Simulation summary

With r2SCAN+rVV10, we obtain for tetragonal (P42/nmc) Hf0.5Zr0.5O2 with Ge on 6.25% of the cation sites (clamped to the polar phase's (001) plane at -1% biaxial strain, in its own lowest orientation, one quasi-random Hf15Zr15Ge2O64 cell) a ρ of 8.209 g/cc and an effective IR-active phonon frequency of 202 cm⁻¹.
Calculations on polar orthorhombic (Pca21) HfO$_{2}$ with Mn on 9.38% of the cation sites and compensating vacancies on 4.69% of the O sites (stress-free, one quasi-random Hf29Mn3O61 cell) with r2SCAN+rVV10 (remark: the polar phase is strongly distorted) yield a ρ of 9.924 g/cc and an effective IR-active phonon frequency of 247 cm⁻¹.
With r2SCAN+rVV10, we obtain for m-phase ZrO$_{2}$ with P21/c symmetry (clamped to the polar phase's (111) plane at +2% biaxial strain, in its own lowest orientation) a ρ of 6.030 g/cc and an effective IR-active phonon frequency of 340 cm⁻¹.
Calculations on randomly placed Ir atoms on Si sites in IrSi (Pnma) (12.0 per 100 lattice sites, or 24% of the Si sites) with DFT-PBEsol (remark: many defects may have changed form on relaxing; a cell changed shape, which a film might not allow) yield a mass density of 14.9 g/cc and a volumetric strain with respect to the ideal crystal with an equal number of sites (error bar of at least 0.5 percentage points) of 3.2 %.
With r2SCAN+rVV10, we obtain for polar o-ZrO$_{2}$ co-doped on the cation sublattice with La (6.25%) and Nb (6.25%) ((001) film at +2% biaxial strain, one quasi-random Zr28La2Nb2O64 cell) a ρ of 5.906 g/cc and an effective IR-active phonon frequency of 264 cm⁻¹.
Calculations on tetragonal (P42/nmc) ZrO2 with Ce on 6.25% of the cation sites (clamped to the polar phase's (001) plane at -2% biaxial strain, in its own lowest orientation, one quasi-random Zr30Ce2O64 cell) with r2SCAN+rVV10 yield a ρ of 6.309 g/cc and an effective IR-active phonon frequency of 245 cm⁻¹.
With r2SCAN+rVV10, we obtain for polar orthorhombic (Pca21) HfO$_{2}$ with Ca on 6.25% of the cation sites and compensating vacancies on 3.12% of the O sites ((001) film at +2% biaxial strain, one quasi-random Hf30Ca2O62 cell) a ρ of 9.692 g/cc and an effective IR-active phonon frequency of 281 cm⁻¹.
With r2SCAN+rVV10, we obtain for silicon-doped tetragonal-phase Hf$_{0.5}$Zr$_{0.5}$O$_{2}$ (P42/nmc), doping level 6.25% of cation sites (clamped to the polar phase's (001) plane at +2% biaxial strain, in its own lowest orientation, one quasi-random Hf15Zr15Si2O64 cell) (remark: the tetragonal cell is distorted, and is tetragonal only on average) a ρ of 7.733 g/cc and an effective IR-active phonon frequency of 284 cm⁻¹.
With r2SCAN+rVV10, we obtain for wurtzite ZnO with Ga on 8.33% of the cation sites and compensating vacancies on 4.17% of the cation sites (stress-free, one quasi-random Zn42Ga4O48 cell) a ρ of 5.631 g/cc, an effective polar optical phonon frequency in the plane normal to c of 396 cm⁻¹ and an effective polar phonon frequency along the c axis of 360 cm⁻¹.
Calculations on Hf$_{0.5}$Zr$_{0.5}$O$_{2}$ in the monoclinic P21/c phase with cation-site fractions of 6.25% Al and 3.12% Ge and a compensating O-site vacancy fraction of 1.56% (stress-free, one quasi-random Zr15Hf14Al2GeO63 cell) with r2SCAN+rVV10 yield a ρ of 7.578 g/cc and an effective IR-active phonon frequency of 344 cm⁻¹.
With r2SCAN+rVV10, we obtain for wz-AlN:Ca,Hf with 25% Ca and 25% Hf as percentages of all cation sites (stress-free, one quasi-random Al24Ca12Hf12N48 cell) a ρ of 5.252 g/cc, an effective polar optical phonon frequency in the plane normal to c of 522 cm⁻¹ and an effective polar phonon frequency along the c axis of 421 cm⁻¹.
With r2SCAN+rVV10, we obtain for wurtzite Ga$_{0.75}$Sc$_{0.25}$N alloyed with B at 2.08% of the cation sites (stress-free, one quasi-random Ga35Sc12BN48 cell) a ρ of 5.344 g/cc, an effective polar optical phonon frequency in the plane normal to c of 545 cm⁻¹ and an effective polar phonon frequency along the c axis of 480 cm⁻¹.
With r2SCAN+rVV10, we obtain for layer-ordered wurtzite GaN with Sc on 41.7% of cation sites, filling one basal plane after the next adjacent one (stress-free, Ga28Sc20N48 cell) a ρ of 4.860 g/cc, an effective polar optical phonon frequency in the plane normal to c of 533 cm⁻¹ and an effective polar phonon frequency along the c axis of 499 cm⁻¹.
With DFT-PBEsol, we obtain for phosphorus atoms randomly occupying copper lattice sites in copper (Cu) (Fm-3m) (2.9 per 100 lattice sites) a mass density of 9.17 g/cc and a volumetric strain with respect to the ideal crystal with an equal number of sites (error bar of at least 0.5 percentage points) of 0.6 %.
Calculations on tetragonal (P42/nmc) Hf0.5Zr0.5O2 with Al on 3.12% of the cation sites, Y on 3.12% of the cation sites and compensating vacancies on 1.56% of the O sites (stress-free, one quasi-random Hf15Zr15AlYO63 cell) with r2SCAN+rVV10 (remark: the tetragonal cell is distorted, and is tetragonal only on average) yield a ρ of 8.048 g/cc and an effective IR-active phonon frequency of 211 cm⁻¹.
With DFT-PBEsol, we obtain for N atoms randomly occupying interstitial sites in cobalt (Co) (P6$_{3}$/mmc) (3.1 per 100 lattice sites, begun with parallel moments) a mass density of 9.36 g/cc and a volumetric strain with respect to the ideal crystal with an equal number of sites (error bar of at least 0.5 percentage points) of 1.9 %.
With r2SCAN+rVV10, we obtain for monoclinic ZrO$_{2}$, space group P21/c, with Te substituted on 6.25% of the cation sublattice (stress-free, one quasi-random Zr30Te2O64 cell) a ρ of 5.872 g/cc and an effective IR-active phonon frequency of 341 cm⁻¹.
With r2SCAN+rVV10, we obtain for wurtzite AlN alloyed with Sc at 45.8% of the cation sites (stress-free, one quasi-random Al26Sc22N48 cell) a ρ of 3.439 g/cc, an effective polar optical phonon frequency in the plane normal to c of 599 cm⁻¹ and an effective polar phonon frequency along the c axis of 438 cm⁻¹.
Calculations on randomly placed P atoms on Si sites in CoSi2 (Fm-3m) (2.9 per 100 lattice sites, or 4% of the Si sites) with DFT-PBEsol yield a mass density of 5.12 g/cc and a volumetric strain with respect to the ideal crystal with an equal number of sites (error bar of at least 0.5 percentage points) of -0.4 %.
Calculations on P21/c HfO$_{2}$ with 6.25% of the cations replaced by Al and 6.25% by Ta (clamped to the polar phase's (001) plane at +2% biaxial strain, in its own lowest orientation, one quasi-random Hf28Al2Ta2O64 cell) with r2SCAN+rVV10 yield a ρ of 9.834 g/cc and an effective IR-active phonon frequency of 340 cm⁻¹.
Calculations on Cu$_{4}$(C$_{3}$H$_{9}$O$_{3}$P)$_{4}$(O$_{2}$CCF$_{3}$)$_{4}$(s) (C$_{3}$H$_{9}$O$_{3}$P = COP(OC)OC in SMILES notation) (molecular crystal, space group P-1, 2 formula units per primitive cell, an ordered model of a disordered crystal) with rev-vdW-DF2 yield a mass density of 1.940 g/cc and a lowest Γ-point optical phonon wavenumber of 14 cm⁻¹.
With DFT-PBEsol, we obtain for Ru$_{80}$P$_{20}$ in the amorphous state (melt-quenched) (remark: a learned potential made the glass) a ρ of 10.8 g/cc.
With r2SCAN+rVV10, we obtain for Al,F-codoped t-ZrO$_{2}$ (P42/nmc) with 6.25% Al on the cation sublattice and 3.12% F on the anion sublattice (stress-free, one quasi-random Zr30Al2O62F2 cell) a ρ of 5.925 g/cc and an effective IR-active phonon frequency of 231 cm⁻¹.
With RPBE on rescaled r2SCAN cells, we obtain for amorphous Ta2N (without spin) (remark: not checked against measurements; a learned potential made the glass) a ρ of 14.44 g/cc.
With r2SCAN+rVV10, we obtain for monoclinic (P21/c) Hf0.5Zr0.5O2 with uncompensated vacancies on 3.12% of the O sites (clamped to the polar phase's (111) plane at 0% biaxial strain, in its own lowest orientation, one quasi-random Hf16Zr16O62 cell) (remark: the monoclinic phase is strongly distorted) a ρ of 7.834 g/cc and an effective IR-active phonon frequency of 274 cm⁻¹.
Calculations on solid Mg(tmeda)(hfac)2 (molecular crystal, space group C2/c, 2 formula units per primitive cell) with rev-vdW-DF2 yield a mass density of 1.626 g/cc and a lattice parameter (unique axis) of 14.535 Å.
With rev-vdW-DF2, we obtain for solid Zn(tmeda)ICl (molecular crystal, space group C2/c, 4 formula units per primitive cell) a mass density of 1.962 g/cc and a lattice parameter (unique axis) of 7.229 Å.
Calculations on solid Zn(hfac)2 (molecular crystal, space group C2/c, 4 formula units per primitive cell, an ordered model of a disordered crystal) with rev-vdW-DF2 yield a mass density of 2.182 g/cc, a lattice parameter (unique axis) of 7.447 Å and a lowest Γ-point optical phonon wavenumber of 11 cm⁻¹.
Calculations on polar o-ZrO$_{2}$ co-doped on the cation sublattice with Zn (3.12%) and Mo (3.12%) (stress-free, one quasi-random Zr30ZnMoO64 cell) with r2SCAN+rVV10 yield a ρ of 6.023 g/cc and an effective IR-active phonon frequency of 294 cm⁻¹.
With rev-vdW-DF2, we obtain for solid Ru(C5Me5)(CO)2Cl (molecular crystal, space group P21/c, 4 formula units per primitive cell) a mass density of 1.695 g/cc and a lattice parameter (unique axis) of 7.948 Å.
With DFT-PBEsol, we obtain for randomly placed interstitial O atoms in TaSi2 (P6222) (12.2 per 100 lattice sites) (remark: the interstitials may not be on their most stable site) a mass density of 8.63 g/cc and a volumetric strain with respect to the ideal crystal with an equal number of sites (error bar of at least 0.5 percentage points) of 8.8 %.
With r2SCAN+rVV10, we obtain for wurtzite Al$_{0.75}$Sc$_{0.25}$N alloyed with Y at 16.7% of the cation sites ((0001) film at -1% biaxial strain, one quasi-random Al28Sc12Y8N48 cell) a ρ of 3.793 g/cc, an effective polar optical phonon frequency in the plane normal to c of 569 cm⁻¹ and an effective polar phonon frequency along the c axis of 460 cm⁻¹.